Calculated properties

PBEsol's harmonic phonons, and in part a learned potential's expansion of a structure that it relaxed and DFT didn't gives In3GaP4 (P-43m) a zero-point shift of the gap of -62 meV, a shift of the gap at 300 K from the static crystal's of -115 meV and a change of the gap with temperature near 300 K of -0.281 meV/K.